Benchmark for Na2H2P2O7·6H2O (C2/c)

### Density
| source | value | notes |
|---|---|---|
| r2SCAN+rVV10 | 1.98 g/cm³ | calculated |
| HSE06+D3 | 1.95 g/cm³ | calculated |
| lab | 1.85 g/cm³ | - |